DFT (LDA) run on a bilayer of GaSe-type Ga2SeTe (Te-Ga-Ga-Se from the bottom) on ZrSe2 in AbC AbbA stacking, sites lettered from the bottom, anions in capitals, strained to a common lattice (remark: not checked against measurements; rough, as the gap is nearly or fully closed; a negative gap means that bands overlap) finished: calculated band gap Eg = -0.06 eV
DFT (r2SCAN) run on hexagonal Zr (space group P63/mmc, No. 194), solute V atoms (remark: this method missed its lab check on differences between solutes) finished: equilibrium vacancy-mechanism diffusion activation energy Q, measured from its lowest-energy site = 2.88 eV
DFT (r2SCAN) run on amorphous In-Ga-Zn oxide (In:Ga:Zn = 1:4:1), Zn atom (bonded to 4 O; 3.86 Å from the defect) at an O vacancy (charge +2; the missing O was bonded to 1 In, 1 Ga and 1 Zn; nearest metals Ga at 2.4 Å, Zn at 2.6 Å, In at 2.6 Å, Ga at 2.8 Å and Ga at 2.9 Å) (remark: not checked against measurements; a learned potential made the glass; without the cell's charged background, about 0.2 eV higher per unit of positive charge; with the core hole its sign may differ) finished: ΔEB(Zn 1s, initial state) with respect to the pristine-film Zn average = 0.42 eV, Zn 1s binding energy shift in the initial-state approximation, relative to the same atom without the defect = 0.10 eV
hybrid DFT (HSE06) run on monoclinic HfO2, Sr_{Hf}-Nb_{Hf} pair, in its lowest form at each charge (remark: the supercell may bias an open shell's anisotropy; not checked against measurements) finished: ∂E^f/∂ε_biax, (001) plane, tensile ε > 0, q = -2, EF = VBM = -300 meV/%, first derivative of the defect formation energy with respect to tensile strain, [100] uniaxial stress, q = -2, Fermi level pinned at the top of the valence band = -152 meV/%
LAK on r2SCAN geometries run on a-In-Ga-O (cation ratio In:Ga = 2:1), In atom (bonded to 5 O and 1 H; to 6 O without the defect; 2.12 Å from the defect) at an O vacancy holding one H (charge +1; as H on metal; the missing O was bonded to 2 In and 2 Ga; nearest metals In at 1.9 Å, Ga at 2.0 Å, In at 2.1 Å, Ga at 2.9 Å and Ga at 3.6 Å) (remark: such values missed their lab check, which had only other elements; a learned potential made the glass; includes a lasting rearrangement of the glass) finished: quadrupole coupling constant C_Q of ¹¹⁵In = 278 MHz
harmonic transition-state theory on RPBE//rev-vdW-DF2 run on the reaction Ru(dmpd)2* → Ru(CH3C(CH)CHC(CH2)CH3)(dmpd)* + H* on Ru(0001) precovered with 3.8 NH per nm², 1.59 nm² cell, dmpd: 2,4-dimethylpentadienyl (remark: any barrier to entering the layer is left out; may be too fast, as any rise to the separated fragments isn't counted) finished: log10 of the probability of reaction per impinging gas molecule at 300 °C, provided the layer does not block it = -20.7
r2SCAN + T-matrix and Boltzmann transport run on 4H-SiC, Y_{Si} center, 4H polytype, quasi-cubic (k) Si site, neutral, 1 unpaired electron, averaged over directions (remark: this method missed its lab check; leaves out scattering by the defect's spin or reorientation; rough, as its electronic state depends on the k-points) finished: threshold defect concentration (10% decrease in lattice thermal conductivity κ_lat, 300 K) = 1.4e+18 cm^-3, threshold defect concentration (50% decrease in lattice thermal conductivity κ_lat, 300 K) = 3.2e+19 cm^-3
rev-vdW-DF2 run on reaction MoO(acac)2(OH)* → MoO(acac)2* + OH* on Mo(111), acac: acetylacetonate (remark: close to its periodic image, so may depend on the cell's size) finished: r(Mo···O) of the scissile bond in the transition structure = 2.91 Å, magnitude of the imaginary frequency at the transition state in the rigid-slab approximation = 122 cm^-1, net charge on the adsorbate at the saddle point (Bader partitioning) = -4.18 e, zero-point energy correction to the forward activation energy = -0.05 eV
r2SCAN on r2SCAN+rVV10 geometries run on bare Cu(111), C atom (in C8H13Pt; bonded to 3 H and C) of the adsorbed product of the step Pt(MeCp)Me3 → Pt(MeCp)Me2* + Me*, coverage 1.14 per nm² (remark: the product may have lower forms) finished: Bader charge on C in the ground state = 0.03 e
hybrid DFT (HSE06) run on sphalerite-type CdTe, Nb_{Cd} center finished: nearest-neighbor Nb-Te distance (charge state +2) = 2.68 Å, Δr(Nb) from the lattice site, q = +2 = 0.06 Å, nearest-neighbor Nb-Te distance (charge state +1) = 2.74 Å, Δr(Nb) from the lattice site, q = +1 = 0.07 Å, nearest-neighbor Nb-Te distance (charge state 0) = 2.78 Å, Δr(Nb) from the lattice site, q = 0 = 0.15 Å
DFT (r2SCAN) run on La_Ti in an amorphous-HfO2 stack between TiN(001) electrodes carrying 5.2×10¹⁴ additional O per cm², 1.2 Å from the electrode's outer plane at interface 1, at a site bonded to 5 N + 1 O, 8.6×10¹³ per cm² (remark: one site in one model) finished: shortest interatomic distance from the La atom to a bonded neighbor, O = 2.430 Å, Bader partial charge of La = 2.06 e
ωB97M-V/C-PCM//B3LYP-D4 run on aqueous cleavage of the Si-C bond of Si(OH)F2-CH2SiH3 (a cluster model of SiC or SiCO) by HF with H3O⁺, 3 further explicit waters, etchant at 1 mol/L, its parts already together, associative path (remark: this method missed its lab check) finished: G_rel of the reactant complex (RC) at 25 °C, with the infinitely separated reactants set to zero = 28.2 kJ mol⁻¹, Gibbs free energy of the first transition state (Si-F bond formation and H transfer) relative to the separated reactants at 25 °C = 59.5 kJ mol⁻¹, ΔG of the adduct intermediate with respect to the separate reactants at 25 °C = 48.1 kJ mol⁻¹, free energy of the second transition state with respect to the isolated reactants, Si–O bond making, Si–C bond breaking and H transfer, 25 °C = 147.9 kJ mol⁻¹, ΔG(separated reactants → product complex) at 25 °C = -52.5 kJ mol⁻¹
PBEsol ΔSCF on r2SCAN+rVV10 geometries run on bare Ta(110), N atom (in N2; bonded to N, and to 3 Ta of the surface; one of 2 alike) of reacted N2O (split into N2 (on Ta) and O (on Ta)), coverage 0.81 per nm² (remark: not checked against measurements; other products may be lower) finished: N 1s XPS BE shift (ref. N bonded to N in N2O gas, adsorbate-free surface WF added) = -5.27 eV
r2SCAN with HSE06 band edges run on zinc-blende BP (space group F-43m), Au on B's site finished: zero-phonon energy for electron capture at a centre of charge +1 = 1.27 eV, relaxation energy E_rel (electron capture, initial charge +1) = 0.13 eV, avg. phonon energy (e⁻ capture at q = +1) = 63 meV, HR factor S, lower limit (e⁻ capture, charge state +1) = 2.1, classical activation energy for non-radiative electron capture by a centre of charge +1 = 2.46 eV, FWHM at room temperature of the luminescence from electron capture by a centre of charge +1 = 0.23 eV
HSE06 on r2SCAN geometries run on amorphous indium gallium zinc oxide with an atomic ratio of In:Ga:Zn = 2:3:1, Ga atom (bonded to 4 O at 1.81 to 1.87 Å) (the lower in coupling of 2 such), defect-free, quenched sample 4 (remark: such values missed their lab check; a learned potential made the glass) finished: ⁷¹Ga C_Q = -16.5 MHz
G0W0@ωB97X-D3(BJ)//ωB97X-D3(BJ) run on gaseous Cr(CO)4(SMe2), name: tetracarbonyl(dimethyl sulfide)chromium (remark: not checked against measurements) finished: binding energy of the occupied level numbered 19 from the HOMO, degenerate sets counted once = 18.4 eV, binding energy of the occupied level numbered 20 from the HOMO, degenerate sets counted once = 18.7 eV, binding energy of the occupied level numbered 21 from the HOMO, degenerate sets counted once = 20.6 eV, binding energy of the occupied level numbered 22 from the HOMO, degenerate sets counted once = 23.7 eV, binding energy of the occupied level numbered 23 from the HOMO, degenerate sets counted once = 26.1 eV, binding energy of the occupied level numbered 24 from the HOMO, degenerate sets counted once = 33.5 eV
PW6B95-D3(BJ)//ωB97X-D3(BJ) run on gas-phase oxidative addition of CH3CH2I to IrH(CO)3 to form IrH(C2H5)I(CO)3 (remark: the same calculation in ωB97M-V missed its lab check on activation energies; backside and radical paths weren't searched) finished: activation enthalpy at 298 K relative to the separated reactants on the singlet surface = 103.9 kJ mol⁻¹
hybrid DFT (HSE06) run on low quartz (SiO2), S_{O}-C_{O} pair, charge +1, spin 1/2, about C1 symmetry, nucleus: O with 2 Si at 1.60 to 1.62 Å, 2.73 Å from the atom with the most spin finished: oxygen-17 hyperfine interaction tensor eigenvalue closest to zero = -18.3 MHz, oxygen-17 hyperfine interaction tensor eigenvalue with the middle absolute value = -18.5 MHz, ¹⁷O A-tensor eigenvalue of largest magnitude = -27.8 MHz, core spin-polarisation contribution to A_iso(¹⁷O) = 1.92 MHz
DFT (r2SCAN) run on tetragonal MoSi2(110) ∥ Ti(0001) coincidence interface with P on an Si site, one solute atom per 0.71 nm², matched at 4:9 surface cells, rotated by 0.1°, Ti strained by 2.8% and 2.5% (remark: not checked against measurements; an idealized interface, with no sites tried inside the Ti; a lower structure may exist; a lower, rearranged form isn't counted) finished: minimum segregation energy over all sites, relative to a substitutional site in bulk MoSi2 (negative if bound) = -0.84 eV
DFT (r2SCAN) run on InN in the P63mc structure containing 4.5×10²⁰ tellurium impurities per cubic centimeter on 1.39% of the nitrogen lattice positions, periodic array of neutral dopants, at the undoped r2SCAN lattice, no spin-orbit coupling (remark: not checked against measurements) finished: height of the Fermi level above the conduction band bottom for rigid-band doping of the pure crystal to the same free-electron density = 1.253 eV, Fermi-level density of states N(EF) for the same number of electrons in rigid host bands = 1.1e+21 per eV per cm³
ωB97M-V with measured sublimation enthalpies run on deposition of solid Ni from gaseous Ni(CH2CHCH2)2 and N2O by Ni(CH2CHCH2)2 + 12 N2O → Ni + 6 CO2 + 5 H2 + 12 N2, with all other species gaseous (remark: this method missed its lab check) finished: change in enthalpy on reaction, ΔH, at 298 K = -37.55 eV
ωB97M-V//ωB97X-D3(BJ) run on gas-phase dissociative electron attachment e⁻ + CrO2(OH)(OiPr) → CrO2(OH)⁻ + OiPr (remark: not checked against measurements; the double hybrid and the other functionals disagree) finished: thermochemical threshold Eth(0 K) = 0.09 eV
r2SCAN on PBEsol geometries run on orthorhombic RhSi (space group Pnma, No. 62), vacancies created by randomly removing Si atoms, 12.0 per 100 lattice sites, or 24% of the Si sites (remark: the lattice partly rebuilt itself on relaxing; a cell changed shape, which a film might not allow; not fully relaxed) finished: density of states at the Fermi level = 0.40 states/(eV atom)
r2SCAN-D4//ωB97X-D3(BJ) run on gas-phase dissociation NbCl5(NMe3) → NbCl5 + NMe3 (remark: not checked against measurements) finished: ΔE_diss(0 K) = 0.86 eV
DD-PBE0 on HSE06 geometries run on MgO (space group Fm-3m), Pd on Mg's site, charge 0, spin 1, about Oh symmetry, nucleus: Pd with 6 O at 2.20 Å, part of the defect and with the most spin finished: N↑ − N↓ in the atom's Voronoi cell = 1.406 electrons
LAK on r2SCAN+rVV10 geometries run on substitutionally doped 2H-MoS2 (P63/mmc, O on S, site fraction 6.25%, N_O = 2.3×10²¹ cm⁻³), bulk layered crystal, periodic array of neutral dopants, at the undoped r2SCAN+rVV10 lattice, no spin-orbit coupling (remark: not checked against measurements) finished: number of free carriers each dopant contributes to the host bands = 0.00
hybrid DFT (HSE06) run on alpha-Al2O3 (space group R-3c, No. 167), Co_{Al} center, charge -1, spin 3/2, about C3 symmetry, nucleus: Al with 6 O at 1.83 to 2.02 Å, 2.78 Å from the atom with the most spin, mean of 3 alike (remark: the isotropic part lacks core polarization) finished: smallest-magnitude principal component of A(²⁷Al) = -1.06 MHz, principal ²⁷Al hyperfine coupling of second-largest magnitude = -1.13 MHz, principal ²⁷Al hyperfine coupling of largest magnitude = 1.51 MHz
DD-PBE0 on HSE06 geometries run on ordered Hf0.5Zr0.5O2 (space group Pc, No. 7), H_{i}-Mg_{Hf} pair, polar orthorhombic phase, Hf and Zr in alternate (001) planes, charge 0, spin 1/2, about C1 symmetry, nucleus: H with 1 O at 0.98 Å, 1 Mg at 2.14 Å and 1 Zr at 2.54 Å, part of the defect, 2.98 Å from the atom with the most spin (remark: this charge is never the stable one) finished: isotropic component of the ¹H hyperfine tensor = -0.25 MHz, ¹H dipolar hyperfine coupling T (A∥ = a_iso + 2T) = 2.30 MHz, N↑ − N↓ in the atom's Voronoi cell = 0.000 electrons
r2SCAN+rVV10 run on orthorhombic (Pca2_1) Hf0.5Zr0.5O2(001) ferroelectric capacitor with O-terminated IrO2(100) electrodes at zero bias, 8 cation planes thick, ordered alloy, rutile IrO2 strained to fit the film, abrupt single-domain model, polarization counted from cubic fluorite, with 1/2 O removed for each outermost cation at its top interface, polarized toward the top interface, planes counted from the interface that the polarization points away from (remark: not checked against measurements; an electrode reconstructed; the film became distorted at an interface) finished: polar cation–anion offset (out of plane, cation plane no. 2) = 0.10 Å, polar cation–anion offset (out of plane, cation plane no. 3) = 0.18 Å, polar cation–anion offset (out of plane, cation plane no. 4) = 0.18 Å, polar cation–anion offset (out of plane, cation plane no. 5) = 0.18 Å, polar cation–anion offset (out of plane, cation plane no. 6) = 0.18 Å, polar cation–anion offset (out of plane, cation plane no. 7) = 0.17 Å
PBEsol on HSE06 geometries run on amorphous HfO2/amorphous InGaZn4O7 heterostructure, O vacancy (charge 0; 2.7 Å into the amorphous InGaZn4O7 from the interface; nearest its centre are Ga at 1.5 Å, Zn at 1.7 Å and Zn at 2.0 Å) in a stack (remark: atoms' shifts narrowly missed their lab check; one small model of the interface) finished: initial-state contribution to the defect-induced O 1s binding-energy shift ΔEB of an individual atom 3.3 Å from the defect center (algebraically higher of 2 distinct shifts at that distance) = -0.01 eV, defect-induced Zn 2p BE shift in the initial-state approximation (one atom, 3.3 Å from the defect center) = 0.01 eV, defect-induced Zn 2p BE shift in the initial-state approximation (one atom, 3.6 Å from the defect center) = -0.05 eV, defect-induced O 1s BE shift in the initial-state approximation (one atom, 3.7 Å from the defect center) = -0.01 eV
LAK on r2SCAN geometries run on amorphous indium gallium zinc oxide with an atomic ratio of In:Ga:Zn = 5:1:6, In atom (neighbours O at 2.12, 2.17, 2.20, 2.21 and 2.27 Å; H at 1.87 Å; nearest metal Zn at 2.92 Å; 1.87 Å from the defect) at interstitial H (charge -1; as H on metal; nearest metals In at 1.9 Å, In at 2.1 Å, Zn at 2.7 Å, Zn at 2.9 Å and In at 3.1 Å) (remark: such values missed their lab check, which had only other elements; a learned potential made the glass; usually not the lowest form at this charge) finished: quadrupole coupling constant C_Q of ¹¹⁵In = -204 MHz, η (EFG) = 0.57
PBEsol on r2SCAN geometries run on Al3Sc (space group Pm-3m), Sb migration by the vacancy mechanism, on Al's site, paired with a vacancy of Al (remark: the same calculation in r2SCAN missed its lab check) finished: activation energy of diffusion at a fixed vacancy concentration = 0.68 eV